{"formula": "La₂CuSn₄", "sg": "Amm2", "xc": "DFT-r2SCAN", "total DOS at the Fermi energy calculated with SOC [per eV per atom]": 0.31}
{"formula": "AgPoBr₄", "sg": "Cccm", "xc": "r²SCAN+rVV10", "total DOS at the Fermi energy calculated with SOC [per eV per atom]": 0.13}
{"formula": "Ca2Pt3ZnSi4", "sg": "P-4m2", "xc": "DFT-r2SCAN", "total DOS at the Fermi energy calculated with SOC [per eV per atom]": 0.36, "cohesive energy with SOC [eV atom⁻¹]": 4.83}
{"formula": "Ca8PtZn2", "sg": "Cm", "xc": "DFT-r2SCAN", "total DOS at the Fermi energy calculated with SOC [per eV per atom]": 0.77, "cohesive energy with SOC [eV atom⁻¹]": 2.50}
{"formula": "ScRhSb", "sg": "Pnma", "xc": "DFT-r2SCAN", "total DOS at the Fermi energy calculated with SOC [per eV per atom]": 0.42}
{"formula": "HfRh₆SiP₃", "sg": "P-6", "xc": "DFT-r2SCAN", "total DOS at the Fermi energy calculated with SOC [per eV per atom]": 0.30, "cohesive energy with SOC [eV atom⁻¹]": 5.68}
{"formula": "La2TiPd3Sn4", "sg": "P-4m2", "xc": "DFT-r2SCAN", "total DOS at the Fermi energy calculated with SOC [per eV per atom]": 0.42}
{"formula": "CaRh₃SnGe", "sg": "P-6m2", "xc": "DFT-r2SCAN", "total DOS at the Fermi energy calculated with SOC [per eV per atom]": 0.40}
{"formula": "Y₂FeAuC", "sg": "P4/mmm", "xc": "DFT-r2SCAN", "total DOS at the Fermi energy calculated with SOC [per eV per atom]": 0.35}
{"formula": "ZrVPt6", "sg": "P4/mmm", "xc": "DFT-r2SCAN", "total DOS at the Fermi energy calculated with SOC [per eV per atom]": 0.47, "cohesive energy with SOC [eV atom⁻¹]": 5.91}
{"formula": "Zr₆IrPd", "sg": "I4/mmm", "xc": "DFT-r2SCAN", "total DOS at the Fermi energy calculated with SOC [per eV per atom]": 0.89}
{"formula": "tetragonal TiIr", "xc": "DFT-r2SCAN", "total DOS at the Fermi energy calculated with SOC [per eV per atom]": 0.94, "cohesive energy with SOC [eV atom⁻¹]": 6.44}
{"formula": "Hf₂AlBi₃", "sg": "P-4m2", "xc": "DFT-r2SCAN", "total DOS at the Fermi energy calculated with SOC [per eV per atom]": 0.32}
{"formula": "FeRuIrGa", "sg": "F-43m", "xc": "DFT-r2SCAN", "total DOS at the Fermi energy calculated with SOC [per eV per atom]": 0.38}
{"formula": "Ba₆BiSe₂Br₃", "sg": "C2/m", "xc": "r²SCAN+rVV10", "total DOS at the Fermi energy calculated with SOC [per eV per atom]": 0.37}
{"formula": "Zr2IrZn16", "sg": "R3m", "xc": "DFT-r2SCAN", "total DOS at the Fermi energy calculated with SOC [per eV per atom]": 0.25, "cohesive energy with SOC [eV atom⁻¹]": 2.39}